Simulation summary

Co2PdPt (P-6m2) / r2SCAN / total magnetic moment per atom: 1.2 μB per atom
Cr2O3(PO4) (P1) / r2SCAN+U / total magnetic moment per atom: 0.3 μB per atom
skutterudite RhAs3 / r2SCAN / total magnetic moment per atom: 0.0 μB per atom
Cs2LiCu3F12 (R-3m) / r2SCAN+U / total magnetic moment per atom: 0.0 μB per atom
K4Pt5I6Cl12 (P-1) / r2SCAN / total magnetic moment per atom: 0.0 μB per atom
AgAsSe3 (C2/m) / r2SCAN+rVV10 / total magnetic moment per atom: 0.0 μB per atom
Ta7Si2N10 (P63/mmc) / r2SCAN (remark: the magnetic order is undecided) / total magnetic moment per atom: 0.0 μB per atom
Fe5Pd6Pt7 (Pmm2) / r2SCAN / total magnetic moment per atom: 1.1 μB per atom